Simulation summary

Calculations on the (110) surface of Hf2TiPt3Zn3 in Pnma with r2SCAN yield a specific surface energy of 1.65 J/m^2. Calculations on 3C-SiC with the Wannier-Mott model (on r²SCAN's masses and permittivity) (remark: by the Wannier-Mott model) yield a calculated exciton binding energy included in the optical gap of 0.07 eV. With r²SCAN+rVV10, averaged at 300 K, we obtain for HgCd3As2Br2 in Pmma, No. 51 an average effective mass of holes of 0.50 m₀. Calculations on Nd7ThB48 in P4/mmm, No. 123 with r2SCAN yield a formation energy from the elements of -0.54 eV per atom. Calculations on SnBNSe in P21, No. 4 with r²SCAN+rVV10 yield a net magnetic moment μ of 0.00 Bohr magnetons per atom. With r2SCAN, we obtain for Si3C4 in Pna21 a formation energy from the elements of 0.85 eV per atom. With r2SCAN, we obtain for Fe2BeAs2 in P21/m a formation energy from the elements of -0.03 eV per atom. With r2SCAN, we obtain for a (201) slab of V6IrSi in Pm-3, No. 200 a specific surface energy of 2.97 J/m^2. With HSE06, we obtain for Lu4C3 in I-43d, No. 220 a V/N of 15.9 Å³ per atom. Calculations on a (012) slab of HgIn2Te2 in P21/m, No. 11 with r²SCAN+rVV10 yield a specific surface energy of 0.38 J/m^2. With HSEsol, we obtain for Ga3Al2As5 in C2 a V/N of 22.4 Å³ per atom. With r2SCAN, we obtain for InNb4O5F in P4/mmm, No. 123 a charge-current spin polarization Pj (majority spin positive) of 0.00 %, a smallest principal plasma frequency of 0.77 eV, a largest principal plasma frequency of 3.06 eV, a ρ0λ of 36.0 10⁻¹⁶ Ω m², a ρ0λ along the optimal transport axis of 25.1 10⁻¹⁶ Ω m² and a ρλ along the worst axis of 275.6 10⁻¹⁶ Ω m². With r2SCAN, we obtain for cinnabar-type HgSe in P3121, No. 152 (carriers: holes, per-atom: 0.05) a r2SCAN superconducting transition temperature at a doping of 0.05 holes per atom of 0.0 K, a superconducting critical temperature Tc at a hole doping of 0.05 per atom (anisotropic theory, r2SCAN) of 0.0 K, a r2SCAN λep at a hole doping of 0.05 h⁺/atom of 0.20 and a r2SCAN logarithmically averaged phonon energy ħω_log at a doping of 0.05 holes per atom of 5.9 meV. With r2SCAN, we obtain for ordered Mg0.8Hg0.2S in I4/m, No. 87 a formation energy from the elements of -1.32 eV per atom. With r²SCAN+rVV10, we obtain for Rb3TlRe4Te10 in R3, No. 146 an E_hull (compound itself excluded from the hull) of 23 meV per atom. With Boltzmann equation in PET-OMat, on a structure that the potential relaxed and DFT didn't, we obtain for BaCu2Ge2O7 in Pnma, No. 62 (temperature: 300) a wave-like tunneling fraction of κL at room temperature from the Boltzmann transport equation with a machine learning potential of 16.96 %, a 4-phonon scattering normalised by total scattering for heat-transporting modes at room temperature (phonon Boltzmann equation, MLFF) of 9.7 %, a MFP below which phonons contribute 50% of κ_lat at room temperature (ML potential, BTE) of 24.1 nm, a κL along a at room temperature (MLIP, BTE) of 1.77 W m⁻¹ K⁻¹, a κ_lat along the b axis at room temperature from the phonon Boltzmann equation with a machine-learned potential of 2.50 W m⁻¹ K⁻¹ and a MLIP-based BTE lattice thermal conductivity along c at room temperature of 2.96 W m⁻¹ K⁻¹.